Calculations on GeSi3C3Sn (Cm) (+2% uniaxial strain along [100]) with PBEsol yield an a of 6.923 Å, a b of 6.880 Å, a unit cell dimension c of 5.761 Å, a theoretical density of 4.624 g/cm3, a mean nearest-neighbor separation of 2.002 Å and a shortest center-to-vertex distance in the Si coordination polyhedron of 1.914 Å.
Calculations on CrGe₂S₃ (Immm, #71) (+2.4% uniaxial strain along [001]) with PBEsol yield an a of 3.619 Å, a b of 5.223 Å, a unit cell dimension c of 11.34 Å, a theoretical density of 4.549 g/cm3, a mean nearest-neighbor separation of 2.548 Å and a shortest center-to-vertex distance in the Ge coordination polyhedron of 2.610 Å.
With r2SCAN, we obtain for Zn₅S₃SeTe (Imm2, #44) an a of 3.967 Å, a b of 3.968 Å, a unit cell dimension c of 27.73 Å, a theoretical density of 4.791 g/cm3, a mean nearest-neighbor separation of 2.400 Å and a shortest center-to-vertex distance in the S coordination polyhedron of 2.358 Å.
Calculations on rock-salt VC (Fm3̄m, #225) (at 3 GPa) with PBEsol yield an a of 4.117 Å, a theoretical density of 5.994 g/cm3, a mean nearest-neighbor separation of 2.058 Å, a shortest center-to-vertex distance in the C coordination polyhedron of 2.058 Å, a maximum distance from C to its first-shell neighbors of 2.058 Å and a volume strain εV of -0.906 %. Experiment gives VC (NaCl type, Fm-3m) at ambient pressure a = 4.18 Å. Experiment gives VC (fcc, Fm-3m) at ambient pressure a density of 5.83 g/cm³ (from lattice parameter).
With r2SCAN, we obtain for MoW₄C₅ (Cm, #8) (-2% uniaxial strain along [010]) an a of 7.626 Å, a b of 2.858 Å, a unit cell dimension c of 9.927 Å, a theoretical density of 14.34 g/cm3, a mean nearest-neighbor separation of 2.189 Å and a shortest center-to-vertex distance in the W coordination polyhedron of 2.187 Å.
With PBE+U, we obtain for VCuLi₆F₁₂ (R3̄, #148) an a of 8.650 Å and a unit cell dimension c of 10.18 Å.
Calculations on TaW3S8 (Pmm2) with r2SCAN+D3(BJ) yield an a of 3.210 Å, a b of 12.27 Å, a unit cell dimension c of 5.566 Å, a theoretical density of 7.494 g/cm3, a mean nearest-neighbor separation of 2.413 Å and a shortest center-to-vertex distance in the S coordination polyhedron of 2.407 Å.
Calculations on AlGa₂ScO₆ (Cm, #8) (+1.5% biaxial strain in the (001) plane) with LDA yield an a of 12.39 Å, a b of 3.080 Å, a unit cell dimension c of 5.750 Å, a theoretical density of 4.787 g/cm3, a mean nearest-neighbor separation of 1.858 Å and a shortest center-to-vertex distance in the Al coordination polyhedron of 1.892 Å.